Computed values

With r2SCAN, we obtain for Ag₂AuGe₂Si₃P₆(111̄) surface (space group Cm) (remark: may be polar) a specific surface energy of 0.98 J/m².
With r2SCAN, we obtain for LiAu₂Tl(101) surface (space group Pmma) (remark: perhaps lowered by a distortion) a specific surface energy of 0.42 J/m².
With r²SCAN+rVV10, we obtain for ZrPd₂Be₃(112̄1) surface (space group P6/mmm) a specific surface energy of 2.19 J/m².
With r²SCAN+rVV10, we obtain for the (01-12) surface of Cs8Ga27Sb19 (space group R3) (remark: may be polar) a specific surface energy of 0.67 J/m².
Calculations on ZnSc₁₂N₁₃(310) surface (space group I4/m) with r2SCAN yield a specific surface energy of 1.48 J/m².
Calculations on CaPt₃O₆(021) surface (space group Cmmm) with r2SCAN yield a specific surface energy of 1.18 J/m².
Calculations on the (10-10) surface of Y2Tc3Ru (space group P63/mmc) with r2SCAN yield a specific surface energy of 1.84 J/m².
Calculations on the (11-20) surface of LaBiFe2O6 (space group R3) with r²SCAN+U yield a specific surface energy of 1.17 J/m².
Calculations on Sr₂NbO₄(001) surface (space group I4/mmm) with r²SCAN+rVV10 yield a specific surface energy of 1.01 J/m².
Calculations on Zn₄B₆O₁₃(110) surface (space group I4̄3m) with r2SCAN yield a specific surface energy of 1.28 J/m².
Calculations on the (210) surface of Ta3Sb (space group Pm-3n) with r2SCAN yield a specific surface energy of 2.27 J/m².
Calculations on the (301) surface of Ge3SiS8 (space group I-4) with r²SCAN+rVV10 (remark: may be polar) yield a specific surface energy of 0.63 J/m².
With r2SCAN, we obtain for Ca₅Zr₂Sb₄(001) surface (space group P4̄m2) a specific surface energy of 0.50 J/m².
Calculations on the (100) surface of CoNi3H6 (space group P1) with r2SCAN yield a specific surface energy of 0.64 J/m².
With r2SCAN, we obtain for OsIr₂ZnGa₂Ge₂(013) surface (space group Pnn2) (remark: may be polar) a specific surface energy of 1.61 J/m².
With r²SCAN+rVV10, we obtain for ZnAl₆Si₂(201) surface (space group C2/m) a specific surface energy of 1.04 J/m².
With r2SCAN, we obtain for Tm₃Mg₁₁(011) surface (space group Immm) a specific surface energy of 0.84 J/m².
With r²SCAN+rVV10, we obtain for ordered Sb₂Te₀.₅Se₂.₅(010) surface (space group P2₁) a specific surface energy of 0.20 J/m².
Calculations on Pd₂H₃(123̄2) surface (space group R3̄c) with r2SCAN (remark: perhaps lowered by a distortion) yield a specific surface energy of 0.41 J/m².
Calculations on SbTe(331) surface (space group Fm3̄m) with r²SCAN+rVV10 yield a specific surface energy of 0.17 J/m².
Calculations on the (102) surface of Zn2AsBr (space group I-42d) with r²SCAN+rVV10 yield a specific surface energy of 0.54 J/m².
With r2SCAN, we obtain for YScTe₂SeS(010) surface (space group P1) a specific surface energy of 0.19 J/m².
Calculations on AlWO₄(101) surface (space group Cmmm) with r²SCAN+U (remark: perhaps lowered by a distortion) yield a specific surface energy of 1.54 J/m².
Calculations on GeSiB₇As₇(118) surface (space group Pmm2) with r2SCAN yield a specific surface energy of 1.38 J/m².
With PBEsol, we obtain for Ti₂VC₃(101̄4) surface (space group P6₃/mmc) a specific surface energy of 2.63 J/m².
With r²SCAN+rVV10, we obtain for the (110) surface of Sr4Bi3 (space group I-43d) a specific surface energy of 0.70 J/m².
With r2SCAN, we obtain for Cs₂LuGaO₄(11̄0) surface (space group P1) a specific surface energy of 0.71 J/m².
With r²SCAN+rVV10, we obtain for the (01-18) surface of Po3Te2 (space group R-3m) a specific surface energy of 0.33 J/m².
With r²SCAN+rVV10, we obtain for NdBiBr(101) surface (space group P4/nmm) a specific surface energy of 0.44 J/m².
Calculations on Tm₂BiO₂(101) surface (space group I4/mmm) with r2SCAN yield a specific surface energy of 0.93 J/m².
With PBEsol, we obtain for Ti₄SnC₃(0001) surface (space group P6₃/mmc) a specific surface energy of 2.04 J/m².
With r2SCAN, we obtain for the (111) surface of spinel LiTi2O4 (space group Fd-3m) a specific surface energy of 1.20 J/m².